DFT results

compound; method; remark; result
trigonal Si₃N₄(10-10) covered by SrMoO₄(001); r2SCAN+rVV10; -; "work of separation 1.45 J m-2; shortest interfacial contact distance 1.66 Å; interface dipole (ID) -1.38 eV"
TaC(100) covered by Ni(100); r2SCAN+rVV10; -; "work of separation 3.49 J m-2; shortest interfacial contact distance 1.93 Å; contact potential 1.42 eV"
AgScSe₂(10-12) covered by Cr₂AlC(0001), lattice match 3; r2SCAN+rVV10; this method failed a lab check: work of separation; work of separation 2.49 J m-2
hexagonal CdSe(11-20) covered by SrMg₂N₂(10-11); r2SCAN+rVV10; -; "work of separation 0.581 J m-2; shortest interfacial contact distance 2.31 Å; interface dipole (ID) -1.87 eV"
SnO₂(100) covered by Na₂PtO₂(010); r2SCAN+rVV10; -; "work of separation 1.23 J m-2; shortest interfacial contact distance 2.15 Å; interface dipole (ID) -2.54 eV"
BiOF(001) covered by LiOH(001); r2SCAN+rVV10; -; "work of separation 0.365 J m-2; shortest interfacial contact distance 1.73 Å; interface dipole (ID) -0.633 eV"
ZrPtGe(001) covered by Sn(100), lattice match 3; r2SCAN+rVV10; -; "work of separation 2.22 J m-2; shortest interfacial contact distance 2.61 Å; contact potential -0.529 eV"
rhombohedral LaAlO₃(0001) covered by La₄Ti₃O₁₂(0001); r2SCAN+rVV10; -; "work of separation 1.62 J m-2; shortest interfacial contact distance 2.33 Å; interface dipole (ID) -0.735 eV"
Al(111) covered by FeSn₂(100); r2SCAN+rVV10; -; "work of separation 2.65 J m-2; shortest interfacial contact distance 2.41 Å; contact potential -0.130 eV"
bcc W(110) covered by Fe₃Al₂Si₄(001); r2SCAN+rVV10; -; "work of separation 4.67 J m-2; shortest interfacial contact distance 2.42 Å; contact potential -0.340 eV"
CaSnF₆(01-12) covered by Al(100); r2SCAN+rVV10; this method failed a lab check: work of separation; work of separation 0.275 J m-2
MoSe₂(0001) covered by BaMg₂Sb₂(0001); r2SCAN+rVV10; -; "work of separation 0.390 J m-2; shortest interfacial contact distance 2.89 Å; interface dipole (ID) 0.0320 eV"
Pnma Sr2Si(001) on Pmc21 AlInN2(010) [wurtzite (10-10)], fit 2; r2SCAN+rVV10; -; "work of separation 1.75 J m-2; shortest interfacial contact distance 2.38 Å; interface dipole (ID) -1.60 eV"
BaCu₂Se₂(100) covered by cubic GeTe(100), lattice match 2; r2SCAN+rVV10; -; "work of separation 0.710 J m-2; shortest interfacial contact distance 2.54 Å; interface dipole (ID) -0.382 eV"
monoclinic Ga₂O₃(100) covered by RbN₃(112); r2SCAN+rVV10; -; "work of separation 0.681 J m-2; shortest interfacial contact distance 2.13 Å; interface dipole (ID) -1.86 eV"
Fm-3m Rh(111) on Pm-3m YbPd(111); r2SCAN+rVV10; -; "work of separation 3.40 J m-2; shortest interfacial contact distance 2.68 Å"
P-6m2 TaN(10-10) on F-43m InP(110); r2SCAN+rVV10; this method failed a lab check: work of separation; work of separation 0.530 J m-2
CaMg₂Sb₂(0001) covered by CdTe(111)B; r2SCAN+rVV10; -; "work of separation 0.934 J m-2; shortest interfacial contact distance 2.78 Å; interface dipole (ID) 0.684 eV"
CaO₂H₂(0001) covered by hexagonal C(0001); r2SCAN+rVV10; this method failed a lab check: work of separation; work of separation 0.289 J m-2
AgAlTe₂(110) covered by TiSi(110); r2SCAN+rVV10; this method failed a lab check: work of separation; work of separation 1.09 J m-2
Pmn21 TaIrTe4(001) on P63/mmc Ti(0001); r2SCAN+rVV10; -; "work of separation 1.96 J m-2; shortest interfacial contact distance 2.60 Å; contact potential -0.0783 eV"
GaP(110) covered by CdTe(110); r2SCAN+rVV10; -; "work of separation 0.561 J m-2; shortest interfacial contact distance 2.48 Å; interface dipole (ID) -0.517 eV"
Na₂O(110) covered by AlNbO₄(20-1); r2SCAN+rVV10; -; "work of separation 1.55 J m-2; shortest interfacial contact distance 1.81 Å; interface dipole (ID) -0.773 eV"
rhombohedral Al₂O₃(0001) covered by BaSnF₆(11-20); r2SCAN+rVV10; -; "work of separation 0.833 J m-2; shortest interfacial contact distance 1.80 Å; interface dipole (ID) 1.21 eV"